Simulation summary

Compound & Symmetry & Case & Method & Remark & Result \\
\hline
amorphous InGaO_x (In/Ga = 1/1) & - & Ga atom (bonded to 4 O at 1.84 to 1.89 Å), defect-free, quenched sample 7 & r²SCAN with semicore states & such values missed their lab check; a learned potential made the glass & ⁷¹Ga quadrupolar coupling constant C_Q 17.0 MHz \\
layered hexagonal (held flat) ZnO with Si on 2.08% of the cation sites and compensating vacancies on 2.08% of the cation sites & - & stress-free, one quasi-random Zn46SiO48 cell & PBEsol & not checked against measurements & a lattice parameter 3.408 Å; c-axis lattice parameter 4.468 Å \\
polar Pca2₁ ZrO$_2$ with cation-site V and anion-site N fractions of 3.12% and 1.56% respectively & - & stress-free, one quasi-random Zr31VO63N cell, single domain, axis 1 the long one and 3 along the polarization as counted from fluorite & PBEsol & not checked against measurements & piezoelectric charge coefficient (d31) -4.0 pm/V; piezoelectric charge coefficient (d32) -3.5 pm/V; piezoelectric charge coefficient (d15) -4.7 pm/V; piezoelectric charge coefficient (d24) 9.7 pm/V \\
GaP & - & complex of an O substitutional on P and a missing Ga atom, charge 0, spin 1, about C3v symmetry, nucleus: P with 4 Ga at 2.36 to 2.39 Å, 3.93 Å from the atom with the most spin, mean of 6 alike & DD-PBE0 on HSE06 geometries & - & integrated spin magnetization in the atom's Voronoi volume 0.040 electrons \\
monoclinic HfO2 & P21/c & Ti on Hf's site next to a vacancy of O, on the O site with 3 Hf neighbours at a mean 2.08 Å, net spin 0 μB at charge +2 and 1 μB at charge +1 & r2SCAN & such values missed their lab check & lattice relaxation energy in charge state +2, starting from the relaxed structure of charge state +1 0.92 eV; Huang–Rhys factor on the q = +2 potential energy surface, starting from the q = +1 structure 19; effective phonon energy ħΩ in charge state +2, along the +2/+1 configuration coordinate 40 meV; lattice relaxation energy in charge state +1, starting from the relaxed structure of charge state +2 0.91 eV; Huang–Rhys factor on the q = +1 potential energy surface, starting from the q = +2 structure 20; effective phonon energy ħΩ in charge state +1, along the +2/+1 configuration coordinate 38 meV \\
In$_2$O$_3$ monolayer in the α-In$_2$Se$_3$ structural family & - & relaxed from a polar start, fourfold metal below and sixfold above & HSE06 on r²SCAN+rVV10 geometries & not checked against measurements; the polar form has no barrier to reversal; another form is lower than the polar one & perpendicular 2D polarization P$_⊥$ (positive from bottom to top) -24.58 pC/m; vacuum-to-vacuum electrostatic potential step (top minus bottom) -2.776 V \\
aqueous reaction HOCl + H16O2Si10 (SMILES O[Si]1(O)[SiH]2[SiH2][SiH]3[SiH2][SiH]([SiH2]2)[SiH2][SiH]1[SiH2]3) → HCl + H16O3Si10 (SMILES O[Si]1(O)O[SiH]2[SiH2][SiH]3[SiH2][SiH]([SiH2]2)[SiH2][SiH]1[SiH2]3) & - & undissociated molecules at 1 mol/L in pure water, no explicit solvent & PBE0-D3(BJ)/SMD//B3LYP-D4 & checked against only a few measurements & ΔG$_{rxn}$ at 25 °C -407.7 kJ mol⁻¹ \\
CuAu-I ordered In$_{0.5}$Ga$_{0.5}$As & - & complex of H at an interstitial site and H at an interstitial site, In and Ga in alternate (001) planes (the real alloy is mostly random), charge 0, Cs symmetry & PBEsol at r²SCAN's lattice & - & H–H bond length at the defect (64-site supercell, single k-point) 0.780 Å \\